DFT results

Ge in Fd$\bar{3}$m, cubic, ordered alloy with As on 1 of 16 Ge sites, neutral Ge$_{15}$As supercell, space group F$\bar{4}$3m, (111)[11$\bar{2}$] shear, all other stress components relaxed; r2SCAN meta-GGA; volume change (at 38.5% shear strain) -4.9 %; volume change (at 42% shear strain) -5.8 %